Crystal  System  Method  Remark  Result
a free-standing (101) film of 6 cation layers cut from tetragonal (P42/nmc) ZrO2  indexed on a 3.6 × 3.6 × 5.2 Å cell, bare, doped with 2 Y for Zr and 1 O vacancy per 45 Å² cell, dopants in the outermost cation layer  r²SCAN+rVV10  not checked against measurements  solution energy E$_{sol}$ with respect to C-type Y$_2$O$_3$ and monoclinic ZrO$_2$ -0.649 eV per Y; doping-induced shift of the dopant-side vacuum level relative to the far-side vacuum level -0.49 eV
free-standing (101) slab of tetragonal (P42/nmc) HfO$_2$ with 6 cation layers  indexed on a 3.6 × 3.6 × 5.2 Å cell, bare, doped with 1 Y for Hf and 1 interstitial H per 45 Å² cell, dopants in the outermost cation layer  r²SCAN on r²SCAN+rVV10 geometries  not checked against measurements; the doped film is only metastable  solution energy (taking up bixbyite Y2O3 and H2O and giving off monoclinic HfO2) -1.947 eV per Y; doping-induced shift of the dopant-side vacuum level relative to the far-side vacuum level -1.47 eV